harmonic transition-state theory on r2SCAN+rVV10//rev-vdW-DF2 gives the reaction CH2NH* → CHNH* + H* on Si-terminated ZrSi2(021) (axes c < a < b) (remark: the same calculation in rev-vdW-DF2 missed its lab check on barriers) a log10 of the forward rate constant in s⁻¹ at 200 °C of 3.9, a log10 of the forward rate constant in s⁻¹ at 300 °C of 5.5, a log10 of the forward rate constant in s⁻¹ at 400 °C of 6.7, a log₁₀(k_−1/s⁻¹), reverse step, per site with θ = 1 for each reacting adsorbate, T = 300 °C of 3.4 and a log10 of the reactive sticking probability at 300 °C of 0.0.
r2SCAN+rVV10 gives a surface Si atom (bonded to 3 N, and to O of the adsorbate; 1.8 Å below the adsorbate-free surface's top heavy atom) beside reacted atomic O (turned into H2NO (with NH2 from the slab, on Si)) on β-Si3N4(10-10) surface with 4.5 NH2 and 4.5 NH groups per nm² (surface concentration Γ = 0.76 nm⁻²) (remark: other products may be lower) a shortest Si–N bond of 1.71 Å, a maximum bond distance r_max(Si–N) of 1.72 Å and a bond length between surface Si and adsorbate O of 1.67 Å.